DFT results

When CoMg2F6 (#136) is calculated with r²SCAN+U (remark: the magnetic order is undecided), the net spin moment is 0.33 μB/atom.

When orthorhombic AlAgO2 is calculated with DFT-PBE, the net spin moment is 0.00 μB/atom.

We ran DFT-r2SCAN on Be3TiSc2Si3 (#189) and found that its net spin moment is 0.00 μB/atom.

We ran DFT-r2SCAN on NbK2H6 (#189) and found that its net spin moment is 0.00 μB/atom.

When Mn3SiN4 (#4) is calculated with DFT-r2SCAN, the net spin moment is 0.00 μB/atom.

We ran DFT-PBE on CsSbF6 (#186) and found that its net spin moment is 0.00 μB/atom.

When Ru2Eu (#227) is calculated with DFT-r2SCAN, the net spin moment is 1.59 μB/atom.

When Sr3InGeI5 (P3m1) is calculated with optB86b-vdW, the net spin moment is 0.00 μB/atom.